DFT results

Calculations on a Ga atom (bonded to 4 O at 1.82 to 1.89 Å) (the 3rd highest in coupling of 3 such) in amorphous phase of InGaZnO4 (270 K/ps quench) (quenched sample no. 6, free of defects) with r2SCAN meta-GGA (remark: such values missed their lab check; a learned potential made the glass) yield a ⁷¹Ga C_Q of 10.8 MHz and an EFG asymmetry parameter η of 0.30.